Computed values

Q: What does r2SCAN+rVV10 give for Rb2RuCl4F2 (C2/m, no. 12)?
A: The Vzz(Rb) is -0.68 ×10²¹ V/m², the Rb-site field-gradient asymmetry parameter is 0.49, the Rb quadrupolar coupling constant CQ (absolute value) is 2.21 MHz, the Rb NQR frequency ν_NQR (highest line) is 1.15 MHz, the Vzz(Ru) is 16.5 ×10²¹ V/m² and the Ru-site field-gradient asymmetry parameter is 0.06.

Q: What does r²SCAN give for ZrPdIn (P-62m, no. 189)?
A: The Vzz(Zr) is 2.95 ×10²¹ V/m², the Zr-site field-gradient asymmetry parameter is 0.00, the Zr quadrupolar coupling constant CQ (absolute value) is 12.5 MHz, the Zr NQR frequency ν_NQR (highest line) is 3.76 MHz, the Vzz(In) is 5.58 ×10²¹ V/m² and the In-site field-gradient asymmetry parameter is 0.79.